Computed values

PBE gives Ge1 N6 Si2 Zn3 (P31m) a shear modulus (Hill average) of 85.26 GPa, a Young's modulus (Hill average) of 216.8 GPa, an elastic constant C11 of 276.9 GPa, an elastic constant C12 of 108.5 GPa, an elastic constant C13 of 76.42 GPa and an elastic constant C33 of 346.0 GPa.